Calculations on La(CO3)F in P-62m with r²SCAN (remark: without LO-TO splitting) yield a top zone-centre optical mode of 1466 cm⁻¹. Calculations on SnHgCu2TeSe3 in Cm (T = 300 K) with r2SCAN+rVV10 yield a cubic anharmonic force as a percentage of the harmonic force at classical thermal displacements of 24, a four-phonon scattering as a percentage of all scattering of heat-carrying phonons of 25 and a coherences' conductivity κC as a percentage of total lattice thermal conductivity of 5. Calculations on BiCaSbO6 in P-31c with r²SCAN yield an rms displacement of Ca along c at 298 K of 0.079 Å, a r.m.s. amplitude of thermal vibration of Ca transverse to the c-axis at T = 298 K of 0.088 Å, an rms displacement of Bi along c at 298 K of 0.084 Å, a r.m.s. amplitude of thermal vibration of Bi transverse to the c-axis at T = 298 K of 0.061 Å, an rms displacement of Sb along c at 298 K of 0.079 Å and a r.m.s. amplitude of thermal vibration of Sb transverse to the c-axis at T = 298 K of 0.061 Å. With r²SCAN, we obtain for Nb2TiZnO8 in P2 a Zn phonon band center of 159 cm⁻¹, a Ti phonon band center of 290 cm⁻¹, a Nb phonon band center of 242 cm⁻¹ and an O phonon band center of 438 cm⁻¹.